PtIn2 intermetallic (Fm-3m), Ga substitutional on In, doped with 6.25% gallium | r2SCAN | DOS near E_F (about ±0.4 eV): 0.401 states/eV per atom
CaRuCuSi2 (I-4m2), (100) surface, 9.9 Å film | HSE06 (remark: doubtful: it includes the strain energy of another functional's geometry) | surface energy σ: 1.47 J m⁻²
Ga7P3As4 (Imm2), Sn substitutional on Ga (site 4 of 7), 1 out of 14 | PBEsol | substitution energy: 1.53 eV
Na2TiF6 (P-31m) | LDA | enthalpy of formation: -3.37 eV atom⁻¹
Ti3Zn2N (P4132), (001) surface, 10.1 Å film | vdW-DF3-opt2 | DOS near E_F (about ±0.2 eV): 1.077 states/eV per atom
Pt2AuZn3 intermetallic (P4/mmm), (110) face, 8.0 Å slab | r²SCAN+SOC (remark: doubtful: it includes the strain energy of another functional's geometry) | surface energy σ: 1.52 J m⁻²
YAgSnTe3 (P21/m), (110) surface, 7.6 Å film | HSE06 | CBM depth below vacuum: 3.74 eV
WNiAl intermetallic (Cmmm) | PBEsol | average volume per atom: 13.4 Å³/atom